| Crystal | System | Theory | Remark | Ga 2p BE shift vs. mean Ga BE of the defect-free film [eV] |
|---|---|---|---|---|
| amorphous InGaZnO4 quenched at 3 K/ps | Ga atom (with a share of the trapped electrons; neighbours O at 1.82, 1.84 and 1.86 Å; nearest metal Ga at 2.37 Å; 1.73 Å from the defect) at an O vacancy (charge 0; the missing O was bonded to 3 Ga; nearest metals Ga at 1.7 Å, Ga at 1.9 Å, Ga at 2.4 Å, Ga at 2.8 Å and Zn at 3.3 Å) | r²SCAN ΔSCF | not checked against measurements; a learned potential made the glass | -0.52 |